1. bare Cu(111), dichlorobis(cyclopentadienyl)hafnium adsorbed on a full inhibitor layer of acetylacetone (enol) (bound by Hacac → C5H7O2* + ½ H2; 2.7 per nm²), 1.48 nm² cell, gas at 10 Pa: transition-state theory on rev-vdW-DF2//r2SCAN+rVV10 (remark: not checked against measurements; the inhibitors move aside, over an unknown barrier; with estimated vibrations) log10 of the fractional coverage of physisorbed or chemisorbed intact molecules in equilibrium with the gas at 250 °C, not counting reactions -8.2
2. a free-standing (101) film of 8 cation layers cut from polar orthorhombic (Pca21) HfO2, polar axis c, with 1 × (3 O replaced by 2 N) on each face per 36 Å² cell, faces named by its polarization as cut: r2SCAN+rVV10 (remark: not checked against measurements; the film left that phase as it relaxed, and what it became depends on the search) layer-resolved ECoN, cation layer 7 from the positive (P+) polar surface 6.1, layer-resolved ECoN, cation layer 8 from the positive (P+) polar surface 4.7
3. 3-atom molybdenum cluster supported on fluorinated α-Al2O3(0001) at a bridging fluorine coverage of 15.3 nm⁻², most stable structure located, not reacted with the substrate: PBEsol (remark: the same calculation in r2SCAN+rVV10 missed its lab check; the flat form isn't level) energy released per atom when isolated adatoms aggregate into the cluster (positive if exothermic) 2.53 eV, detachment energy of one atom to an isolated adatom 2.93 eV, excess energy per atom relative to the bulk metal 4.58 eV, per-atom atomisation energy of the adsorbed cluster into gas-phase atoms, leaving the clean slab 2.54 eV
4. (110) face of silicon capped with chlorine atoms, reaction H(g) + Cl* → HCl(g) (abstraction by a radical) at a surface Si atom, surface cell area 1.25 nm²: HSE06-D3(BJ)//r2SCAN+rVV10 with a ωB97M-V cluster correction (remark: not checked against measurements; includes the strain of a crowded layer) pre-reaction adsorption energy, negative when bound 0.03 eV, reaction energy after desorption of the gaseous product, relative to the separated reactants -0.81 eV, ΔE_rxn from the separated reactants to the adsorbed products, prior to desorption -1.03 eV, desorption energy of the gaseous product 0.23 eV
5. cubic Al3Sc in Pm-3m, No. 221, L12 structure, in shear on (111) along [1-10], other stresses relaxed: r2SCAN volumetric strain at a shear strain of 1.4% 0.0 %, volumetric strain at a shear strain of 3.5% 0.1 %, volumetric strain at a shear strain of 7% 0.3 %, volumetric strain at a shear strain of 10.5% 0.8 %, volumetric strain at a shear strain of 14% 1.4 %, volumetric strain at a shear strain of 17.5% 2.1 %
6. low-density amorphous InGaZnO4 (5.24 g/cm³), Zn atom (bonded to 5 O; 3.84 Å from the defect) at an O vacancy (charge +2; the missing O was bonded to 2 In, 1 Ga and 1 Zn; nearest metals Zn at 1.9 Å, Ga at 2.0 Å, In at 2.3 Å, In at 3.1 Å and In at 3.6 Å): r2SCAN (remark: such values missed their lab check; a learned potential made the glass; includes a lasting rearrangement of the glass) ⁶⁷Zn quadrupole coupling constant (C_Q) 8.2 MHz, asymmetry parameter η of the electric field gradient tensor 0.35
7. gas-phase ion-pair dissociation e⁻ + BHI → BH⁺ + I⁻ + e⁻: B2GP-PLYP-D3(BJ)//ωB97X-D3(BJ) (remark: not checked against measurements) minimum energy thermochemically required for the reaction at 0 K 9.50 eV
8. amorphous SiO2 with 4.1 OH per nm², RuO4 adsorbed on a full inhibitor layer of (dimethylamino)trimethylsilane (bound by SiMe3(NMe2) + H* → SiC3H9* + C2H7N; 2.8 per nm²), 1.45 nm² cell, gas at 10 Pa: transition-state theory on r2SCAN+rVV10 (remark: not checked against measurements; one patch of a glass that a learned potential made; the slab has a lower form; with estimated vibrations) log10 of the fractional coverage of physisorbed or chemisorbed intact molecules in equilibrium with the gas at 250 °C, not counting reactions -7.9
9. pristine Mo(110), MoCl5 adsorbed on a full inhibitor layer of isopropanol (bound by iPrOH → C3H7O* + ½ H2; 3.9 per nm²), less one molecule per cell,, 1.54 nm² supercell, gas pressure 10 Pa: transition-state theory on r2SCAN+rVV10 (remark: not checked against measurements; the inhibitors move aside, over an unknown barrier; with estimated vibrations) log10 of the fractional coverage of physisorbed or chemisorbed intact molecules in equilibrium with the gas at 400 °C, not counting reactions 0.0
10. clean ruthenium (0001) surface, ordered monolayer of the phosphonic acid C6H7O3P (R-PO(OH)2 → RPO3* + H2, R = phenyl), 3.97 molecules per square nanometre, with 2 in the computational cell: BEEF-vdW on rev-vdW-DF2 geometries (remark: not checked against measurements) reaction energy per molecule relative to the uncoated surface and gas-phase molecules (negative = favorable) -1.81 eV, work function of the surface without the monolayer 5.24 eV
11. one Sn atom on free-standing pristine monolayer 1H-WS2: HSE06+rVV10 on r2SCAN+rVV10 geometries (remark: not checked against measurements; assumes that the spin changes freely) E_b for penetration through the sheet, from the landing site 6.88 eV
12. c-In2O3, (N_O + Zr_In) complex, charge 0, on the In site with 6 O at 2.13 to 2.23 Å, atom: Zr with 1 N at 2.07 Å and 5 O at 2.09 to 2.24 Å, part of the defect: r2SCAN ΔSCF (remark: such values missed their lab check, which had only other elements) Zr 3d core-level binding energy shift relative to substitutional Zr on the In site in charge state +1 -0.92 eV, initial-state contribution to the Zr 3d core-level shift relative to substitutional Zr on the In site in charge state +1 -0.76 eV, final-state contribution to the Zr 3d core-level shift relative to Zr on the In site in charge state +1 -0.16 eV
13. reaction of Ti(OH)3(OTi(OH)3) with HCl in water to yield TiCl(OH)3 and Ti(OH)4, 1 M undissociated species in pure water, implicit solvent only: r2SCAN-D4/SMD//B3LYP-D4 (remark: checked against only a few measurements) ΔG_rxn at 25 °C -23.1 kJ/mol
14. pristine Nb(110) surface, etch step ClF3(g) → Cl (on 3 Nb) + 3 F (each on 3 Nb) (ClF3 breaking its Cl-F bond), surface unit cell of 1.23 nm²: rev-vdW-DF2//r2SCAN+rVV10 (remark: not checked against measurements) energy change from the separated reactants to the product -14.69 eV
15. polar orthorhombic (Pca21) Hf0.5Zr0.5O2 with Se on 3.12% of the anion sites, stress-free, one quasi-random Hf16Zr16O62Se2 cell: r2SCAN+rVV10 mean Born dynamical charge of Hf 5.26 e, mean Born dynamical charge of Zr 5.32 e, mean Born dynamical charge of O -2.67 e, mean Born dynamical charge of Se -1.78 e
16. zinc blende Ge0.5Si0.5 in F-43m, No. 216, Nb_Ge: r2SCAN Nb–Si nearest-neighbour bond length for charge +1 2.46 Å, displacement of Nb from the lattice site in charge state +1 0.89 Å, Nb–Si nearest-neighbour bond length for charge 0 2.47 Å, displacement of Nb from the lattice site in charge state 0 0.32 Å, Nb–Si nearest-neighbour bond length for charge -1 2.47 Å, displacement of Nb from the lattice site in charge state -1 0.13 Å
17. slab model of the tetragonal ZrO2 (001) surface (P42/nmc, free-standing, 6 cation layers), top and bottom surfaces each with 2 additional O bonded as peroxide per 26 Å² in-plane cell, indices in the 3.6 × 3.6 × 5.2 Å basis: r2SCAN+rVV10 (remark: not checked against measurements; the k-mesh can miss a band edge) electron affinity from the bulk CBM, averaged over both surfaces 3.76 eV
18. the product complex of the gas-phase ligand exchange Al(CH3)2Cl + SiCl4 → Al(CH3)Cl2 + SiCl3CH3, singlet: PW6B95-D3(BJ)//ωB97X-D3(BJ) (remark: not checked against measurements) H_rel (298 K, separated reactants as zero) -126.0 kJ/mol
19. the gas-phase dissociative ionization e⁻ + SiCl3Br → SiCl3⁺ + Br + 2 e⁻: r2SCAN-D4//ωB97X-D3(BJ) (remark: not checked against measurements) minimum energy thermochemically required for the reaction at 0 K 11.79 eV
20. W(110) slab with a single Al-for-W substitution at 2.2 Å depth: r2SCAN+rVV10 on rescaled rev-vdW-DF2 geometries (remark: the same calculation in rev-vdW-DF2 missed its lab check on pure metals) E_f(Al_W) with respect to solid Al and W 0.21 eV, segregation energy E_seg with respect to the same type of site at a depth of 4.4 Å (negative if this site is favoured) 0.15 eV
21. Ga-site-doped InGaZnO4 (R3m, Zr/(Zr + Ga) = 4 at.%, N_Zr = 4.9×10²⁰ cm⁻³), periodically doped crystal, Ga and Zn segregated by layer, neutral dopants, cell held at the pristine r2SCAN size and shape, no spin-orbit interaction: TASK on r2SCAN geometries (remark: not checked against measurements) no. of mobile electrons per dopant atom 1
22. hexagonal SiC in P63mc, No. 186, single-layer Shockley stacking fault, (3,1) in Zhdanov's notation, in the (0001) plane, polytype 4H, Zhdanov indices towards the silicon face, 3% out-of-plane tensile strain, constant-stress enthalpy rather than bare energy: r2SCAN (remark: not checked against measurements) planar fault energy 13.0 mJ/m²
23. electron-impact cracking of Hf(SH)3 gas to Hf(SH)2⁺ + SH + 2e⁻: CCSD(T)//ωB97X-D3(BJ) (remark: not checked against measurements) minimum energy thermochemically required for the reaction at 0 K 11.05 eV
24. interstitial N at the Σ7 (321)[-111] symmetric tilt grain boundary in CsCl-type NiAl, one solute atom per 0.92 nm²: r2SCAN (remark: not checked against measurements) Rice-Wang strengthening energy per solute atom (positive = strengthening, negative = embrittling), solute in its most stable site on either fracture surface -0.61 eV, change in work of separation per area, solute in the most favourable surface site on either side of the fracture -0.11 J/m2, free surface segregation energy E_seg (bulk NiAl interstitial reference, solute in its lowest-energy site on either fracture surface, exothermic negative) -1.76 eV
25. SiGe (F-43m) with 6.25% of the Si atoms replaced by Ga (1.5×10²¹ cm⁻³), periodically doped ordered alloy, neutral impurities, r2SCAN cell parameters from before doping, excluding SOC: TASK on r2SCAN geometries (remark: not checked against measurements) height of the valence-band maximum (VBM) above the Fermi energy 0.471 eV, depth of the Fermi level below the CBM 1.490 eV
26. missing oxygen atom in amorphous In-Ga oxide with an In-to-Ga atomic ratio of 1:2, simulation cell of 180 atoms, sample ID 7: HSE06 (relaxed in HSE06) (remark: a learned potential made the glass; not checked against measurements; the RPA puts such levels lower in energy) (+2/0) charge transition level below the conduction band minimum, between the most stable site of each charge state -0.17 eV
27. InAs (space group F-43m) doped with 6.6×10²⁰ cm⁻³ Cd occupying 3.7% of the In sublattice, periodically arranged neutral impurities, cell dimensions from r2SCAN+rVV10 for the undoped crystal, no spin-orbit interaction: LAK on r2SCAN geometries (remark: not checked against measurements) rigid-band E_V − E_F of the undoped host at the same hole density 0.196 eV, rigid-band density of states at the Fermi level of the undoped host at the same hole concentration 5.2e+21 per eV per cm³
28. the gas-phase dissociative ionization e⁻ + IrH2F → IrHF + H⁺ + 2 e⁻: ωB97M-V//ωB97X-D3(BJ) (remark: not checked against measurements; a ground state's spin is unsure) minimum energy thermochemically required for the reaction at 0 K 16.54 eV